formula  symmetry  theory  E_form [eV atom⁻¹]
xilingolite (Pb₃Bi₂S₆)  -  r2SCAN+rVV10  -0.57
monoclinic Ge₂IrSi₂₁O₄₈  C2  r2SCAN meta-GGA  -2.77
tetragonal AgInSnSe₄  I4̄  r2SCAN+rVV10  -0.47
tetragonal SrMg₉Ag₂  I4₁/amd  r2SCAN meta-GGA  -0.13